DFT results

[PBE] BaSe (space group No. 225), lattice fixed to that of BaTe: shear modulus (Hill average) = 13.42 GPa, Young's modulus (Hill average) = 30.86 GPa, elastic constant C11 = 28.37 GPa, elastic constant C12 = 7.86 GPa, elastic constant C44 = 16.06 GPa
[PBE] V5NbC3N3 (space group No. 156): density = 6.338 g/cm³, mean distance to the nearest neighbour = 2.070 Å, lattice constant a = 2.975 Å, lattice constant c = 14.55 Å, mean distance from the V site to its 6 nearest neighbours = 2.088 Å
[AM05] BeCd2HgTe4 (space group No. 6), +1.5% biaxial (010) strain at constant perpendicular cell length: hole mass (harmonic mean over directions) = 0.141 m_e
[PBEsol] SiGe (space group P3m1): volume = 21 Å³/atom